Calculated properties

Formula; Symmetry; Method; Formation enthalpy [eV/atom]; measured
hexagonal Sc₃Os₃Ge₂Si; P6̄2m, No. 189; r2SCAN; -0.8; -
Mg15Ti2O14NF4; Pm; r2SCAN; -3.0; -
orthorhombic Cs₂AgSbTe₄; Fddd, No. 70; r2SCAN; -0.6; -
cubic CoGa₂; Fm3̄m, No. 225; r2SCAN; -0.1; -
monoclinic Gd₂CuTiO₆; P2₁/m, No. 11; r2SCAN+U; -3.1; -
tetragonal BeBr₂; P4₂/nmc, No. 137; r2SCAN+rVV10; -1.1; BeBr2 (Ibam): formation enthalpy = -356 kJ/mol (298 K)
ZrAsSe; Immm; rev-vdW-DF2; -1.2; -
LiTaIrGa; F-43m; HSE06; -0.7; -
monoclinic Cs₂RbCa₂VMo₂O₁₂; Cc, No. 9; r2SCAN; -2.6; -
tetragonal BaGa₂Al₂; I4/mmm, No. 139; r2SCAN; -0.4; -
tetragonal FeZnGaGe; P4₂nm, No. 102; r2SCAN; 0.0; -
triclinic Be₃GePN₅; P1, No. 1; r2SCAN; -1.0; -
GaAl4As5; P3m1; r2SCAN+rVV10; -0.6; -
monoclinic CrTiO₃; Cc, No. 9; r2SCAN+U; -2.7; -
monoclinic ordered Mg₀.₅Hg₀.₅Sb; P2₁/c, No. 14; r2SCAN; -0.1; -
triclinic MgNb₆O₁₆; P1, No. 1; r2SCAN; -2.9; -